- tetragonal Zr4Au (space group I4/mmm): DFT-HSE06 calculated bandgap 0.00 eV
- rhombohedral CdHfO3 (space group R-3), +0.8% biaxial strain in the (10-10) plane: PET-OMAD-S (machine-learned potential) softest optical mode frequency at q = 0 (negative if unstable) 96.95 cm⁻¹
- cubic Ba2RuInO6 (space group Fm-3m), +0.5% biaxial strain in the (111) plane: DFT-HSE06 (remark: not the ground state) calculated bandgap 2.41 eV
- tetragonal Al3AsSb2 (space group I-4m2), +3% uniaxial strain along [001]: r2SCAN+rVV10 cell volume per atom 27.3 Å³ per atom
- cubic MgLu3O (space group Pm-3m): DFT-PBEsol density of states within about 0.4 eV of the Fermi energy 0.657 states/eV per atom, Hill shear modulus 55.67 GPa, Hill Young's modulus EH 135.9 GPa, highest Gamma-point phonon wavenumber of the calculated cell 376.1 cm⁻¹, Hill-averaged Poisson ratio 0.221, isotropic aggregate VP 4.077 km/s
- V6RuMo (space group Amm2): DFT-PBEsol B0 231 GPa
- tetragonal NbVCl6 (space group I4/mmm): OFR2 (remark: not the ground state) density of states within about 0.4 eV of the Fermi energy 0.494 states/eV per atom, highest spin moment of any atom 2.244 μ_B
- Sc3GaAl2N6 (space group P-3m1): TASK hole conductivity effective mass (directional harmonic mean) 0.682 m0
- monoclinic ordered Rb0.5Li0.5O3 (space group C2/m): MACE-MPA-0 (machine-learned potential) (remark: doubtful: it relaxed to a cell whose proportions differ from the given one's by over 8%) softest optical mode frequency at q = 0 (negative if unstable) -63.89 cm⁻¹
- tetragonal CaRuO4 (space group I4_1/a), +0.5% biaxial strain in the (001) plane: DFT-r2SCAN cell volume per atom 13.0 Å³ per atom
- tetragonal Mg2AgGaTe4 (space group I-42m), +4.5% uniaxial strain along [001], other dimensions held: HISS calculated bandgap 2.40 eV
- orthorhombic SrSn (space group Cmcm): DFT-r2SCAN electron-phonon coupling strength λ 0.241, electronic MFP λe (T = 300 K) 10.08 nm
- MgCu2Ga (space group C2/m): DFT-HSE06 calculated bandgap 0.00 eV
- rhombohedral Ti2Ge5C7 (space group R3m): GFN1-xTB (tight binding) electron band mass 2.50 m0
- Nb5Ru (space group Cmmm): DFT-PBEsol Debye characteristic temperature from elastic data 362.4 K
- hexagonal Mo4AlC2As (space group P-6m2): DFT-HSE06 density of states within about 0.2 eV of the Fermi energy 0.549 states/eV per atom
- InGaCdO4 (space group Imma): r2SCAN+D4 calculated bandgap 1.75 eV
- orthorhombic AlBAsSb (space group Pmm2), +4.5% uniaxial strain along [001], other dimensions held: DFT-HSE06 density of states within about 0.2 eV of the Fermi energy 0.025 states/eV per atom
- Mo4SiCN2 (space group Pmm2): HISS cell volume per atom 11.0 Å³ per atom
- TiFeB2 (space group Amm2): DFT-HSE06 magnetic moment 0.56 μB per atom
- monoclinic ordered SnPbS0.5TeSe0.5 (space group Pm): r2SCAN+rVV10 average Pb-site bond length (3 nearest neighbors) 2.976 angstrom
- tetragonal NaHgSbS4 (space group I-4): DFT-PBEsol cell volume per atom 28.8 Å³ per atom
- rhombohedral CaGeTe2 (space group R-3m): DFT-PBEsol formation energy per atom -0.81 eV per atom
- tetragonal ZrGeSb (space group P4/nmm): DFT-HSE06 cell volume per atom 20.9 Å³ per atom